alpha-quartz silica [P3₂21], scandium replacing silicon, charge +1, spin 1, about C1 symmetry, nucleus: O with 2 Si at 1.61 Å, 2.57 Å from the atom with the most spin / r2SCAN on HSE06 geometries (remark: a lower, rearranged state exists; in a test radical the isotropic part was over 25% off the all-electron value) / isotropic hyperfine interaction with the oxygen-17 nucleus: -10.8 MHz / b(¹⁷O) in A∥ = a + 2b: -3.20 MHz
polar orthorhombic hafnia [Pca2₁], hydrogen at an interstitial site, charge 0, spin 1/2, about C1 symmetry, nucleus: O with 4 Hf at 2.11 to 2.27 Å, 2.62 Å from the atom with the most spin / DD-PBE0 on HSE06 geometries (remark: this charge is never the stable one; the electron may be partly the host's own) / isotropic hyperfine interaction with the oxygen-17 nucleus: -22.5 MHz / b(¹⁷O) in A∥ = a + 2b: -8.54 MHz / Voronoi spin population of the atom: 0.072 electrons